Computed values

| crystal | space group | system | method | result |
|---|---|---|---|---|
| LuRu2P2 | I4/mmm | - | GGA-PBEsol | DOS near EF (about ±0.2 eV) 0.367 states/eV per atom; polycrystalline shear modulus in the Voigt-Reuss-Hill approximation 107.1 GPa; Hill-averaged Young's modulus 271.6 GPa; elastic constant C11 347.4 GPa; elastic constant C12 137.1 GPa; elastic constant C13 115.2 GPa |
| Ge3Si3C2 | Pmm2 | at 1.5 GPa | N12 | DOS near EF (about ±0.2 eV) 0.059 states/eV per atom |
| YZrCu2 | Fm-3m | - | WC | DOS near EF (about ±0.2 eV) 1.316 states/eV per atom; mean Fermi speed 2.615 10⁵ m/s; largest local magnetic moment (spin contribution) 0.000 μB |
| V2MoN3 | R32 | - | HSE12s | DOS near EF (about ±0.2 eV) 0.288 states/eV per atom; polycrystalline shear modulus in the Voigt-Reuss-Hill approximation 296.7 GPa; Hill-averaged Young's modulus 716.3 GPa; elastic constant C11 772.4 GPa; elastic constant C12 201.9 GPa; elastic constant C13 181.9 GPa |
| NaO3 | P21 | - | GGA-PBEsol | DOS near EF (about ±0.2 eV) 1.157 states/eV per atom; polycrystalline shear modulus in the Voigt-Reuss-Hill approximation 5.05 GPa; Hill-averaged Young's modulus 14.05 GPa; Hill-averaged Poisson ratio 0.391; polycrystalline P-wave velocity 3.588 km s⁻¹; S-wave velocity of the polycrystalline material 1.517 km s⁻¹ |
| MgNbRuNi | F-43m | - | r²SCAN | DOS near EF (about ±0.2 eV) 0.817 states/eV per atom; mean Fermi speed 3.349 10⁵ m/s; free-carrier plasma energy averaged over all directions 4.408 eV; direction-averaged resistivity scaling figure of merit (ρ0λ) 8.959 10⁻¹⁶ Ω m² |
| Ca2Cu3 | P-3m1 | - | HISS | DOS near EF (about ±0.2 eV) 0.420 states/eV per atom |
| Au3AgBi2 | I4/mmm | - | HSE | DOS near EF (about ±0.2 eV) 0.335 states/eV per atom |
| PtPb2 | Fm-3m | - | SOGGA | DOS near EF (about ±0.2 eV) 0.484 states/eV per atom; mean Fermi speed 8.776 10⁵ m/s; polycrystalline shear modulus in the Voigt-Reuss-Hill approximation 17.05 GPa; Hill-averaged Young's modulus 48.04 GPa; elastic constant C11 128.2 GPa; elastic constant C12 67.74 GPa |
| CoPt2 | Immm | on the lattice of RhPt2 | HSE | DOS near EF (about ±0.2 eV) 0.377 states/eV per atom; spin polarization near EF -23.25 %; largest local magnetic moment (spin contribution) 2.458 μB |
| SrAuCuGe2 | I-4m2 | - | optB88-vdW | DOS near EF (about ±0.2 eV) 0.328 states/eV per atom |
| LaRuCoB2 | I-4m2 | - | LDA | DOS near EF (about ±0.2 eV) 0.322 states/eV per atom |
| CaLaCoNi | Amm2 | - | HSE | DOS near EF (about ±0.2 eV) 0.461 states/eV per atom; mean Fermi speed 3.594 10⁵ m/s |
| ScAuPtZn | F-43m | - | HSE | DOS near EF (about ±0.2 eV) 0.361 states/eV per atom; mean Fermi speed 9.495 10⁵ m/s; polycrystalline shear modulus in the Voigt-Reuss-Hill approximation 27.32 GPa; Hill-averaged Young's modulus 76.72 GPa; elastic constant C11 148.8 GPa; elastic constant C12 126.2 GPa |
| ordered Ti2CGe0.5Sn0.5 | P-6m2 | - | LDA | DOS near EF (about ±0.2 eV) 0.425 states/eV per atom |
| ZrNbTa2Ge2 | P4mm | - | r2SCAN+SOC | DOS near EF (about ±0.2 eV) 0.408 states/eV per atom |
| AuSn | P-6m2 | on the lattice of AuAl | GGA-PBEsol | DOS near EF (about ±0.2 eV) 0.450 states/eV per atom |
| PtAu2Zn3 | P4/mmm | on the lattice of NiAu2Zn3 | HSE | DOS near EF (about ±0.2 eV) 0.230 states/eV per atom |
| LaSnN | P4/nmm | - | GAM | DOS near EF (about ±0.2 eV) 0.836 states/eV per atom |
| Mg4LaY | F-43m | - | HSEsol | DOS near EF (about ±0.2 eV) 0.767 states/eV per atom |
| Mg2Y3In | P-3m1 | - | GGA-PBEsol | DOS near EF (about ±0.2 eV) 0.957 states/eV per atom; polycrystalline shear modulus in the Voigt-Reuss-Hill approximation 29.39 GPa; Hill-averaged Young's modulus 74.13 GPa; elastic constant C11 108.9 GPa; elastic constant C12 31.21 GPa; elastic constant C13 16.33 GPa |
| Zr2VC3 | Immm | on the lattice of Zr2TiC3 | GGA-PBEsol | DOS near EF (about ±0.2 eV) 0.386 states/eV per atom; free-carrier plasma energy averaged over all directions 4.142 eV; direction-averaged resistivity scaling figure of merit (ρ0λ) 13.15 10⁻¹⁶ Ω m² |
| VTiSiC3 | P3m1 | +1.2% shear strain between [11-20] and [1-100] | HSE | DOS near EF (about ±0.2 eV) 0.255 states/eV per atom; strain energy 0.600 meV per atom; shearing stress 1.400 GPa |
| La2NiSn | R3m | - | PBEsol+SOC | DOS near EF (about ±0.2 eV) 0.623 states/eV per atom |
| Ca4CoCuAg2N2 | I4/mmm | on the lattice of Sr4CoCuAg2N2 | LDA | DOS near EF (about ±0.2 eV) 0.573 states/eV per atom; spin polarization near EF -14.99 %; largest local magnetic moment (spin contribution) 0.762 μB |
| TiTa3Si2 | Fmm2 | - | GGA-PBEsol | DOS near EF (about ±0.2 eV) 0.612 states/eV per atom; polycrystalline shear modulus in the Voigt-Reuss-Hill approximation 126.9 GPa; Hill-averaged Young's modulus 316.6 GPa; Hill-averaged Poisson ratio 0.247; polycrystalline P-wave velocity 5.741 km s⁻¹; S-wave velocity of the polycrystalline material 3.328 km s⁻¹ |
| ScHfTi2O4 | P2/m | on the lattice of ScHfTi2N4 | GGA-PBEsol | DOS near EF (about ±0.2 eV) 0.490 states/eV per atom |
| Pt2B | P63/mmc | +0.75% biaxial strain in the (0001) plane | HSE | DOS near EF (about ±0.2 eV) 0.477 states/eV per atom; strain energy 1.544 meV per atom; mean in-plane stress σ∥ (positive = tensile) 2.425 GPa |
| Y3AsS2 | P-3m1 | - | GGA-PBEsol | DOS near EF (about ±0.2 eV) 0.365 states/eV per atom; polycrystalline shear modulus in the Voigt-Reuss-Hill approximation 55.45 GPa; Hill-averaged Young's modulus 139.2 GPa; elastic constant C11 164.7 GPa; elastic constant C12 50.30 GPa; elastic constant C13 70.21 GPa |
| Pb2MgCrO6 | I4/m | - | PBEsol+U | DOS near EF (about ±0.2 eV) 0.111 states/eV per atom |
| Ni2ScGe2 | I4/mmm | - | AM05 | DOS near EF (about ±0.2 eV) 0.778 states/eV per atom |
| AuSnSb | F-43m | - | GGA-PBEsol | DOS near EF (about ±0.2 eV) 0.359 states/eV per atom; mean Fermi speed 6.619 10⁵ m/s; polycrystalline shear modulus in the Voigt-Reuss-Hill approximation 14.95 GPa; Hill-averaged Young's modulus 42.19 GPa; elastic constant C11 116.7 GPa; elastic constant C12 59.65 GPa |